r2SCAN meta-GGA gives a random solid solution of Ti₅Se₂Te₂ (I4/m) a mean nearest neighbour distances (Ti–Se) of 2.67 Å and a mean nearest neighbour distances (Ti–Te) of 2.82 Å. r2SCAN meta-GGA gives a random solid solution of Sn(O₁₋ₓSₓ)₂ (x = 0.0595) (P4₂/mnm) a mean nearest neighbour distances (Sn–O) of 2.08 Å and a mean nearest neighbour distances (Sn–S) of 2.37 Å. r2SCAN meta-GGA gives a random solid solution of Zr₅Ge₀.₇₅Ir₂.₂₅ (P6₃/mcm) a mean nearest neighbour distances (Zr–Ge) of 2.91 Å, a mean nearest neighbour distances (Zr–Ir) of 2.88 Å, a mean nearest neighbour distances (Ge–Ge) of 3.39 Å, a mean nearest neighbour distances (Ge–Ir) of 3.42 Å and a mean nearest neighbour distances (Ir–Ir) of 3.19 Å. r2SCAN meta-GGA gives a random solid solution of (LaₓGd₁₋ₓ)₂O₃ (x = 0.875) (P-3m1) a mean nearest neighbour distances (La–O) of 2.53 Å and a mean nearest neighbour distances (Gd–O) of 2.46 Å. r2SCAN+rVV10 gives a random alloy of Sn0.758Si0.242Se2 (P-3m1) a mean nearest neighbour distances (Sn–Se) of 2.70 Å and a mean nearest neighbour distances (Si–Se) of 2.51 Å. r2SCAN+U predicts that a random solid solution of (VₓIn₁₋ₓ)₂O₃ (x = 0.75) (C2/c) has a mean nearest neighbour distances (V–O) of 2.04 Å and a mean nearest neighbour distances (In–O) of 2.17 Å. r2SCAN meta-GGA gives a random solid solution of FeₓCo₁₋ₓTi₂S₄ (x = 0.733) (C2/m) (remark: One of its two starts of the spins gave no result, and may have been far lower, so its energies are only upper limits) a mean nearest neighbour distances (Fe–S) of 2.45 Å and a mean nearest neighbour distances (Co–S) of 2.43 Å. r2SCAN meta-GGA gives a random solid solution of MnₓZr₁₋ₓPt₃ (x = 0.25) (Pm-3m) a mean nearest neighbour distances (Mn–Pt) of 2.82 Å and a mean nearest neighbour distances (Zr–Pt) of 2.83 Å. r2SCAN meta-GGA gives a random alloy of Al3.5Rh0.5C3 (R-3m) (remark: Its Rh was calculated without spin, though such an ion may have a moment. In our three tests the state with spin was the lower, so these values may be a wrong state's) a mean nearest neighbour distances (Al–C) of 2.06 Å and a mean nearest neighbour distances (Rh–C) of 2.20 Å. r2SCAN meta-GGA predicts that a random solid solution of CaₓCr₁₋ₓO (x = 0.75) (Fm-3m) has a mean nearest neighbour distances (Ca–O) of 2.38 Å and a mean nearest neighbour distances (Cr–O) of 2.29 Å. r2SCAN meta-GGA predicts that a random solid solution of NbₓTb₁₋ₓB₂ (x = 0.5) (P6/mmm) has a mean nearest neighbour distances (Nb–B) of 2.55 Å and a mean nearest neighbour distances (Tb–B) of 2.60 Å. r2SCAN meta-GGA predicts that a random solid solution of Cr₂.₂₅Nb₀.₇₅B₄ (Immm) has a mean nearest neighbour distances (Cr–B) of 2.29 Å and a mean nearest neighbour distances (Nb–B) of 2.35 Å.